Calculations on CsNaFeBr4 (space group P-1) with r2SCAN+U+rVV10 yield a me* (DOS) of 22 m_e, a 300 K effective density of conduction-band states NC of 2.5e+21 per cm³, an E(next same-spin CB) − E(lowest CB) of 0.26 eV, a hole effective mass of 8.0 m_e, a density-of-states mass md* for holes of 7.2 m_e and a valence band effective density of states Nv at 300 K of 4.8e+20 per cm³.